| crystal | space group | method | result | lab value |
|---|---|---|---|---|
| TaZrMn₂O₈ | Cmmm, No. 65 | hybrid DFT (HSE06) | largest unsigned sphere-projected magnetic moment among manganese sites 3.09 μ_B | - |
| C₉H₁₁Br₂NO₅ | P1̄, No. 2 | r2SCAN+rVV10 | m_e* at 5° from b 4.9 m_e; conduction-band effective mass 10° off the bc-plane normal 22 m_e | - |
| ordered AgGa₀.₂₅Al₀.₇₅ | C2/m, No. 12 | DFT (r2SCAN) | average atomic basin volume of silver from Bader analysis 19.3 Å³; average atomic basin volume of gallium from Bader analysis 16.9 Å³; average atomic basin volume of aluminum from Bader analysis 12.8 Å³ | - |
| ZnCuNi₃La | P2/m, No. 10 | DFT (r2SCAN) | ΔH_f -0.3 eV per atom | - |
| Cs3TlIn2I6 | C2/m | r2SCAN+rVV10 | nearest-neighbour bond length d(In–I) 3.51 Å; nearest-neighbour bond length d(Tl–I) 3.52 Å; nearest-neighbour bond length d(Cs–I) 3.79 Å | - |
| lithium niobite | R3m, No. 160 | DFT (r2SCAN) | shear modulus 83.3 GPa; modulus of elasticity 213 GPa; transverse contraction ratio 0.28; density 5.69 g cm⁻³; bulk modulus (K) 155 GPa; universal anisotropy index A^U 5.4 | - |
| PdTlFr₂F₆ | Fm3̄m, No. 225 | DFT (r2SCAN) | n-type DOS effective mass 2.8 m_e; effective density of states in the conduction band at 300 K 1.2e+20 cm^-3; energy difference from the first conduction band to the next with the same spin 0.49 eV; hole mass 1.1 m_e; effective hole mass for density of states calculations 1.6 m_e; N_v at 300 K 5e+19 cm^-3 | - |
| LaPd2B2C | I4/mmm | DFT (r2SCAN) | magnitude of the Pd quadrupole coupling constant 226 MHz; highest NQR transition frequency for Pd 67.8 MHz; principal component of the electric field gradient at the boron site -1.71 ×10²¹ V/m²; B-site field-gradient asymmetry parameter 0.00; magnitude of the B quadrupole coupling constant 1.68 MHz; highest NQR transition frequency for B 0.841 MHz | - |
| Zn3In5 | Cmmm | DFT (r2SCAN) | width of the hyperbolic frequency range 0.00 eV; absorptive part ε_2 of the interband dielectric function averaged from 800 to 2500 nm 57 | - |
| IrLa₄ | I4₁/amd, No. 141 | DFT (r2SCAN) | cell volume per atom 35 Å^3/atom | - |
| In₄RbI₅ | I4/m, No. 87 | r2SCAN+rVV10 | cell volume per atom 42 Å^3/atom | - |
| ULa₂Cs₃S₆ | C2/m, No. 12 | r2SCAN+rVV10 | nearest-neighbour bond length d(U–S) 2.85 Å; nearest-neighbour bond length d(La–S) 2.91 Å; nearest-neighbour bond length d(Cs–S) 3.50 Å | - |
| TlRbTe | Pnma, No. 62 | r2SCAN+rVV10 | electron occupation of the 4p subshell per rubidium atom 6.0; centre of gravity of the occupied Rb 4p states with respect to the top of the valence band -12.06 eV; electron occupation of the 6s subshell per thallium atom 1.9; centre of gravity of the occupied Tl 6s states with respect to the top of the valence band -5.43 eV; electron occupation of the 6p subshell per thallium atom 1.3; electron occupation of the 5s subshell per tellurium atom 1.8 | - |
| Al₂GaPtCa | I4mm, No. 107 | DFT (r2SCAN) | average atomic basin volume of calcium from Bader analysis 13.9 Å³; average atomic basin volume of platinum from Bader analysis 35.6 Å³; average atomic basin volume of gallium from Bader analysis 27.1 Å³; average atomic basin volume of aluminum from Bader analysis 9.7 Å³ | - |
| Ta5VW2 | I4/mmm | DFT (r2SCAN) | magnitude of m_s(V) with SOC 1.44 μ_B | - |
| C14 Laves phase Tc₂Sc | P6₃/mmc, No. 194 | DFT (r2SCAN) | shear modulus 33.5 GPa; modulus of elasticity 95.3 GPa; transverse contraction ratio 0.42; density 7.95 g cm⁻³; bulk modulus (K) 201 GPa; universal anisotropy index A^U 0.79 | - |
| GeS2 | I-42d | r2SCAN shifted to the HSE06 gap | ordinary refractive index at 589 nm 2.48; n_c(589 nm) 2.40 | GeS2 (amorphous): refractive index = 2.2 (at 589 nm), refractive index = 2.1635 (at 532 nm) |
| C₁₈H₁₀Cl₆N₄ | C2/c, No. 15 | r2SCAN+rVV10 | average atomic basin volume of carbon from Bader analysis 9.5 Å³; average atomic basin volume of hydrogen from Bader analysis 6.0 Å³; average atomic basin volume of nitrogen from Bader analysis 15.0 Å³; average atomic basin volume of chlorine from Bader analysis 29.6 Å³ | - |
| Co₂NbMg | P4/mmm, No. 123 | DFT (r2SCAN) | mean atoms-in-molecules (AIM) charge on Mg 1.55 e; mean atoms-in-molecules (AIM) charge on Nb 0.91 e; mean atoms-in-molecules (AIM) charge on Co -1.23 e | - |
| CuTi₆Se₂ | P6̄2m, No. 189 | DFT (r2SCAN) | Im ε_inter at ħω = 0.5 eV 61; Im ε_inter at ħω = 0.75 eV 54; Im ε_inter at ħω = 1 eV 44; Im ε_inter at ħω = 1.25 eV 38; Im ε_inter at ħω = 1.5 eV 28; Im ε_inter at ħω = 2 eV 23 | - |
| Mg10FeO11 | P-1 | r2SCAN+U shifted to the HSE06 gap | photon energy hν at the 1 per micron onset of direct absorption 6.01 eV; calculated blueshift of the absorption onset from the bandgap 2.27 eV; photon energy hν at the 10 per micron onset of direct absorption 6.37 eV; absorption coefficient at 589 nm from direct transitions 0.00 per μm; ideal solar cell efficiency η (thickness L = 0.5 μm, direct absorption) 0.0 % | - |
| CsHF | I4/mmm, No. 139 | r2SCAN + SOC | SOC-induced valence-band spin splitting 0.00 meV; VB spin-splitting coefficient α 0.00 eV Å; conduction-band spin splitting Δ_c 0.00 meV; linear spin-splitting coefficient of the conduction band 0.00 eV Å | - |
| SnPbLi₂Cl₆ | R3, No. 146 | r2SCAN shifted to the HSE06 gap + SOC | static refractive index n(0) 2.01; high-frequency dielectric constant 4.06; n at 589 nm 2.09; optical anisotropy Δn in the long-wavelength limit 0.027; Δn at 589 nm 0.034; Abbe's number 19 | - |
| CuMgF6 | R-3 | hybrid DFT (HSE06) | calculated band gap 1.9 eV | - |